Computed values

Calculations on K diffusion by exchange with a vacancy in B2Ti (space group P6/mmm) (on Ti's site, paired with a vacancy of Ti) with r2SCAN meta-GGA yield a potassium Bader net charge in the minimum-energy state of 0.51 e, a magnetic moment of the potassium atom in the minimum-energy configuration of 0 μ_B, a defect relaxation volume in the ground state of 10.1 Å³, a minimum K-B distance in the ground state of 2.42 Å and a minimum K-Ti distance in the ground state of 2.95 Å. With r2SCAN meta-GGA, we obtain for K substituted at the Ru position in non-crystalline Ru80P20 (mean over sites) (remark: a learned potential made the glass) a QTAIM charge of K of 0.55 e, a Bader region volume of the K atom of 12.6 Å³, an atomic magnetic moment of K of 0 μ_B and a nearest-neighbour distance from K of 2.71 Å. Calculations on K on Mo's site in MoP (space group P-6m2) with r2SCAN meta-GGA yield a q_Bader(K) of 0.55 e, a K magnetic moment of 0 μ_B, a defect relaxation volume of 14.7 Å³, a d_min(K-P) of 2.63 Å and a d_min(K-Mo) of 3.20 Å.